{"compound": "Ge(111), with one H on each top Ge atom", "system": "etch step (*Ge)GeH2Cl + HF(g) + H2O(g) → *GeH + GeH2ClF(g) + H2O(g) (HF breaking the last Ge-Ge back bond, with H2O as the proton's relay), 1.25 nm² cell", "method": "transition-state theory on HSE06-D3(BJ)//r2SCAN+rVV10 with a ωB97M-V cluster correction", "remark": "r2SCAN+rVV10 missed its lab check on barriers; a barrierless path may exist", "log10 of the rate constant of crossing the barrier in s⁻¹ (from the adsorbed state, 25 °C)": -16.7, "log10 of the rate constant of crossing the barrier in s⁻¹ (from the adsorbed state, 250 °C)": -5.0, "log10 of the rate constant of crossing the barrier in s⁻¹ (from the adsorbed state, 600 °C)": 1.1}
{"compound": "pristine GaN(101̄0)", "system": "etch step *NH2 + *NH → *N + NH3(g) (NH3 forming from NH2 and a neighbouring NH; once the site has reacted with 3 HBr), supercell cross-section 0.99 nm²", "method": "transition-state theory on HSE06-D3(BJ)//r2SCAN+rVV10", "remark": "not checked against measurements; the initial surface may have a lower form; the products lie above the transition state", "log10 of the rate constant of crossing the barrier in s⁻¹ (25 °C)": -40.6, "log10 of the rate constant of crossing the barrier in s⁻¹ (250 °C)": -17.2, "log10 of the rate constant of crossing the barrier in s⁻¹ (600 °C)": -4.7}
{"compound": "pristine amorphous Al₂O₃ surface", "system": "ligand transfer O* + COF2 → O-COF* + F*, which hands F to a top Al atom (originally bonded to 3 O), 1.11 nm^2 surface supercell", "method": "transition-state theory on r2SCAN+rVV10", "remark": "not checked against measurements; a higher saddle may lie on the way; one patch of a glass that a learned potential made; the saddle covers only a later part of the step", "log10 of the rate constant of crossing the barrier in s⁻¹ (from the adsorbed state, 150 °C)": 8.8, "log10 of the rate constant of crossing the barrier in s⁻¹ (from the adsorbed state, 250 °C)": 9.5, "log10 of the rate constant of crossing the barrier in s⁻¹ (from the adsorbed state, 350 °C)": 9.9}
{"compound": "alpha-cristobalite SiO₂ (101) surface, single silanol coverage 4.9 /nm²", "system": "reaction O-Ni(dmamp)* + H2O → O-Ni(OH)* + Hdmamp (co-reactant's ligand exchange; following O-H* + Ni(dmamp)2 → O-Ni(dmamp)* + Hdmamp; the grafted Ni is bonded to one O and one OH of the surface; dmamp = 1-dimethylamino-2-methyl-2-propoxo), periodic surface cell, 1.63 nm²", "method": "transition-state theory on HSE06-D3(BJ)//r2SCAN+rVV10", "remark": "r2SCAN+rVV10 missed its lab check on barriers; a lower path may exist; a spin crossing wasn't calculated; the products lie above the transition state; the reference surface isn't in its lowest form; the reference surface relaxed to a lower form", "log10 of the rate constant of crossing the barrier in s⁻¹ (from the adsorbed state, 100 °C)": 7.6, "log10 of the rate constant of crossing the barrier in s⁻¹ (from the adsorbed state, 200 °C)": 8.7, "log10 of the rate constant of crossing the barrier in s⁻¹ (from the adsorbed state, 300 °C)": 9.4, "log10 of the rate constant of crossing the barrier in s⁻¹ (from the adsorbed state, 400 °C)": 9.9}
{"compound": "bare bixbyite In2O3(111)", "system": "etch step *OH + *OH → *O + H2O(g) (H2O forming from OH and a neighbouring OH; once the site has reacted with 2 HF), 1.78 nm² cell", "method": "transition-state theory on rev-vdW-DF2//r2SCAN+rVV10", "remark": "not checked against measurements; the initial surface may have a lower form; the products lie above the transition state", "log10 of the rate constant of crossing the barrier in s⁻¹ (25 °C)": -9.0, "log10 of the rate constant of crossing the barrier in s⁻¹ (250 °C)": 0.4, "log10 of the rate constant of crossing the barrier in s⁻¹ (600 °C)": 5.4}
{"compound": "InN(0001̄) surface with hydrogen adatoms", "system": "reaction AlCl3(g) + H* → AlCl2* + HCl(g) (exchange with a surface group; the molecule's Cl atom bonds to the surface group's H atom, and the rest of the molecule stays on the surface) at a surface N atom, H on 3 of every 4 surface atoms, 1.30 nm² slab cell", "method": "transition-state theory on rev-vdW-DF2//r2SCAN+rVV10", "remark": "not checked against measurements; the products lie above the transition state", "log10 of the rate constant of crossing the barrier in s⁻¹ (from the adsorbed state, 400 °C)": -5.7, "log10 of the rate constant of crossing the barrier in s⁻¹ (from the adsorbed state, 550 °C)": -2.1, "log10 of the rate constant of crossing the barrier in s⁻¹ (from the adsorbed state, 700 °C)": 0.4}
{"compound": "monoclinic ZrO₂(001) hydroxylated to 7.5 bridging OH/nm²", "system": "reaction O-Zr(C5H5)(NMe2)2* + H2O → O-Zr(C5H5)(NMe2)(OH)* + HNMe2 (co-reactant's ligand exchange; following O-H* + ZrCp(NMe2)3 → O-Zr(C5H5)(NMe2)2* + HNMe2; the grafted Zr is bonded to two O and one OH of the surface), slab area 1.07 nm² per cell", "method": "transition-state theory on rev-vdW-DF2//r2SCAN+rVV10", "remark": "r2SCAN+rVV10 missed its lab check on barriers; a higher saddle may lie on the way; the barrier may be largely the molecule's release from another site", "log10 of the rate constant of crossing the barrier in s⁻¹ (from the adsorbed state, 300 °C)": 5.4, "log10 of the rate constant of crossing the barrier in s⁻¹ (from the adsorbed state, 400 °C)": 6.5}
{"compound": "H-terminated Si(100)-(2×1) with one H per dimer atom", "system": "reaction Si-H* + AlMe3 → Si-Me* + AlHMe2 (ligand's swap with surface hydrogen), slab area 1.18 nm² per cell", "method": "transition-state theory on HSE06-D3(BJ)//r2SCAN+rVV10", "remark": "not checked against measurements", "log10 of the rate constant of crossing the barrier in s⁻¹ (from the adsorbed state, 300 °C)": 3.4, "log10 of the rate constant of crossing the barrier in s⁻¹ (from the adsorbed state, 400 °C)": 4.6}